Within MACE-MPA-0 (machine-learned potential), CdPb4S3Se2 (I4mm) is found to have a volume of 27.2 Å³/atom.
Within r2SCAN, Ga2In2S3Se2Te (P1) is found to have a calculated band gap of 1.50 eV.